First-principles data

clean (110)-oriented NiAl surface, surface Ni atom (bonded to 6 Al and 3 Ni, and to C and Ni of the adsorbate; 0.1 Å above the adsorbate-free surface's top heavy atom; one of 2 alike) beside reacted Ni(CO)4 (split into C3NiO3 (on Al and Ni) and CO (on Ni)), coverage 1.08 per nm² by r²SCAN+rVV10 (remark: other products may be lower) → shortest bond length Ni-Al 2.43 Å, longest bond length Ni-Al 2.66 Å, shortest bond length Ni-Ni 2.73 Å, longest bond length Ni-Ni 2.93 Å, bond length Ni-C (to the adsorbate) 1.84 Å, bond length Ni-Ni (to the adsorbate) 2.41 Å